Computed values

amorphous Ga-Zn oxide (Ga:Zn = 2:1), O atom (bonded to 1 Ga and 2 Zn at 1.85 to 1.92 Å), defect-free, quenched sample 1 by r²SCAN (remark: such values missed their lab check; a learned potential made the glass) → quadrupole coupling C_Q of ¹⁷O 4.59 MHz, field-gradient asymmetry η 0.48
dried amorphous SiO₂ with strained, exposed Si sites, 1.4 free OH/nm² and adsorbed WCl₅, coverage 0.69 per nm², reacted: its W on 1 O, 1 of its Cl on 1 Si, inserted into a surface bond, and in the surface 1 Si-O bond opened by RPBE-D3//r2SCAN+rVV10 (remark: the same calculation in r2SCAN+rVV10 missed its lab check; one small patch, and a learned potential made the glass; the surface is metastable, as it has a lower form; other products may be lower) → reactive adsorption energy from the gas (negative if exothermic) -1.81 eV
orthorhombic TiSi (space group Pnma, no. 62), free-standing (001) slab, 1.25 nm thick,, 20 atomic layers thick, both Si/Ti surface layers 1.13 Å above the subsurface Si/Ti layer as cut by PBEsol on rescaled r2SCAN geometries (remark: not checked against measurements) → excess energy over the bulk crystal (0 K) 0.316 eV/atom, excess energy per nominal surface area (0 K) 2.17 J/m²
Au_6 cluster on the bare (0001) surface of θ-TaN with Ta as the outermost layer, most stable configuration found, no reaction with the surface by RPBE (remark: the same calculation in r2SCAN+rVV10 missed its lab check; a larger cell may hold a lower, longer shape) → binding energy per atom against isolated adatoms (positive if bound) -0.19 eV, energy to detach one atom as an isolated adatom -0.28 eV, energy per atom relative to the bulk metal -0.98 eV, binding energy per atom against free atoms (positive if bound) 3.43 eV, energy to split into adsorbed clusters of 4 and 2 atoms -0.44 eV, energy to split into adsorbed clusters of 3 and 3 atoms -0.57 eV